{"formula": "Si(001)-(2×1):Br surface, apart from the reacting sites", "case": "reaction Si2H6(g) → Si2H5* + H* (dissociative adsorption) at the two atoms of one dimer (bare Si and bare Si), cell cross-section 2.36 nm² parallel to the surface", "xc": "HSE06-D3(BJ)//r2SCAN+rVV10", "remark": "r2SCAN+rVV10 missed its lab check on barriers", "Ea from the adsorbed state [eV]": 0.16, "transition state energy with respect to the isolated reactants [eV]": -0.63, "ΔE‡_rev [eV]": 1.96, "effective energy barrier (largest climb from any state to any later state on the path) [eV]": 0.16}
{"formula": "hydroxylated α-quartz SiO₂(0001) with 9.7 geminal silanols per nm²", "case": "etch step (*O)2SiF2 + H2O(g) → (*O)SiF2(OH) + *OH (H2O breaking the Si-O back bond), simulation cell with a 1.44 nm² cross-section parallel to the surface", "xc": "HSE06-D3(BJ)//r2SCAN+rVV10", "remark": "r2SCAN+rVV10 missed its lab check on barriers", "Ea from the adsorbed state [eV]": 1.48, "TS energy relative to separated reactants [eV]": 0.80, "activation barrier in the reverse direction [eV]": 1.03}
{"formula": "otherwise bare Si₀.₅Ge₀.₅(001)-2×1 surface, biaxially strained by −2.0% to match the in-plane lattice of Si", "case": "reaction PH* → P* + H* (decomposition of an adsorbed fragment; the group's H moves to a surface Ge atom that is bonded to its site) bridging neighbouring atoms of two dimers in one row (Si and Si), cell cross-section 2.36 nm² parallel to the surface", "xc": "r2SCAN+rVV10", "remark": "this method missed its lab check on barriers; one random arrangement of the alloy; the reference surface relaxed to a lower form", "activation energy [eV]": 1.18, "ΔE‡_rev [eV]": 0.80}
{"formula": "amorphous HfO₂ with an unpassivated surface", "case": "etch step (*F)3(*O)2(*OH)HfF → the surface without it + HfF4(g) (HfF4 leaving; once the site has reacted with 4 HF), simulation cell with a 1.19 nm² cross-section parallel to the surface", "xc": "HSE06-D3(BJ)//r2SCAN+rVV10", "remark": "not checked against measurements; one patch of a glass that a learned potential made; the products lie above the transition state; the saddle covers only part of the step", "activation energy [eV]": 1.77, "overall energy barrier, desorption included (largest energy rise from any state to any later state) [eV]": 3.71}